HSE06 hybrid DFT predicts that Cs3GeS3 (C2/m) has a calculated E_gap of 3.10 eV.
r2SCAN meta-GGA predicts that cubic AlRuNiV (F-43m) has a calculated E_gap of 0.00 eV.
HSE06 hybrid DFT gives CaSn2F6 (C2/c) a calculated E_gap of 4.49 eV.
HSE06 hybrid DFT gives monoclinic Hf2PuNa2Se6 (C2/m) a calculated E_gap of 0.00 eV.